First-principles data

Within PBEsol ΔSCF on r2SCAN+rVV10 geometries, a surface Zr atom (bonded to 6 O, and to O of the adsorbate; 1.1 Å below the adsorbate-free surface's top heavy atom) beside intact adsorbed N2O on bare (-111) surface of monoclinic ZrO2 (surface coverage 0.75 nm⁻²) (remark: its lab check passed, but had no case like this; less sure for a transition metal in a compound) is found to have a Zr 3d5/2 core-level shift with respect to the substrate line of 0.21 eV.